DFT results

Crystal	Symmetry	Case	expt.	Method	Remark	Result
Sc2Co2Ge3	Cmcm, no. 63	-	-	PET-OMat-S (machine-learned potential)	-	lowest optical phonon at the zone centre (negative if imaginary) 79.10 cm⁻¹
RhPdAs	P4/nmm, no. 129	-	-	SevenNet-l3i5 (machine-learned potential)	-	lowest optical phonon at the zone centre (negative if imaginary) 39.83 cm⁻¹
C20H14F4O4	P-1, no. 2	external pressure of 1 GPa	-	CHGNet 0.3.0+D3(BJ) (machine-learned potential)	-	lowest optical phonon at the zone centre (negative if imaginary) 27.60 cm⁻¹
ZrV3O6	R-3, no. 148	-	-	MACE-MPA-0 (machine-learned potential)	-	lowest optical phonon at the zone centre (negative if imaginary) 99.95 cm⁻¹
LaLiIn5	P4/mmm, no. 123	-	-	SevenNet-0 (machine-learned potential)	-	lowest optical phonon at the zone centre (negative if imaginary) 49.55 cm⁻¹
K2TaNbO6	Cm	+1% uniaxial strain along [001]	KTa0.5Nb0.5O3 (alloy): refractive index 2.275 (film, at 488 nm)	PBEsol	-	lowest optical phonon at the zone centre (negative if imaginary) 77.71 cm⁻¹; mean electronic relative permittivity 5.449; long-wavelength refractive index (mean over directions) 2.334
Fe14CoPd	I4/mmm, no. 139	-	-	MACE-MPA-0 (machine-learned potential)	-	lowest optical phonon at the zone centre (negative if imaginary) 141.0 cm⁻¹
BaSr4Mg4	I4/mmm, no. 139	-	-	PBEsol	-	lowest optical phonon at the zone centre (negative if imaginary) 27.57 cm⁻¹
Ga2Al4As5P	P3m1, no. 156	-	-	PET-OMat-S (machine-learned potential)	-	lowest optical phonon at the zone centre (negative if imaginary) 40.59 cm⁻¹
Mg2YPO6	R3, no. 146	-	-	SevenNet-l3i5 (machine-learned potential)	-	lowest optical phonon at the zone centre (negative if imaginary) 162.5 cm⁻¹
Co4Fe5Ni	P2/m, no. 10	-	-	EAM (force field)	doubtful	lowest optical phonon at the zone centre (negative if imaginary) 46.96 cm⁻¹
YPt2Ge2	P4/nmm	at 9 GPa	-	CHGNet 0.3.0 (machine-learned potential)	-	lowest optical phonon at the zone centre (negative if imaginary) 25.24 cm⁻¹